At the r2SCAN meta-GGA level, CoB₂ (cobalt diboride) (P2₁/m, #11) shows a modulus of elasticity in shear of 165 GPa and a modulus of elasticity of 411 GPa.